Calculated properties

InGaZnO4 (amorphous, low density, 5.53 g/cm³), O atom (bonded to 1 In, 1 Ga and 1 Zn; to 2 In, 1 Ga and 1 Zn without the defect; 3.47 Å from the defect) at an O vacancy holding two H (charge 0; as two H on metals; the missing O was bonded to 3 In and 1 Ga; nearest metals Ga at 1.9 Å, In at 2.3 Å, In at 2.4 Å, In at 2.8 Å and In at 3.6 Å)
functional: LAK on r²SCAN geometries
remark: such values missed their lab check; a learned potential made the glass; includes a lasting rearrangement of the glass
oxygen-17 quadrupolar coupling C_Q: 3.25 MHz